DFT results

compound & system & functional & remark & first product's Hirshfeld charge on nickel [e] \\
\hline
gas-phase abstraction Ni(Me-amd)2 + OH → Ni(CH3NC(CH3)NCH2)(Me-amd) + H2O & Me-amd: N,N'-dimethylacetamidinate & ωB97X-D3(BJ) & spin-contaminated & 0.20 \\